OH-terminated m-HfO₂(1̄11) (terminal OH: 2.3 nm⁻², bridging OH: 2.3 nm⁻²), C atom (bonded to 2 N, and to Hf of the surface) of intact adsorbed 1,3-dimethylimidazol-2-ylidene, areal coverage of 0.76 per square nanometer by HSE06 ΔSCF on r2SCAN+rVV10 geometries (remark: not checked against measurements) → core-level C 1s binding-energy shift (relative to C bonded to 2 N in gaseous IMe) 0.93 eV
OH-terminated amorphous Al₂O₃ (7.2 OH nm⁻²), C atom (bonded to 3 H and N; C-N 1.46 Å) of intact adsorbed Mo(NMe2)4, areal coverage of 0.90 per square nanometer by HSE06 ΔSCF on r2SCAN+rVV10 geometries (remark: not checked against measurements; one small patch, and a learned potential made the glass; the surface is metastable, as it has a lower form; at best metastable, as a reacted form is lower) → core-level C 1s binding-energy shift (relative to C bonded to 3 H and N in gaseous Mo(NMe2)4) -0.48 eV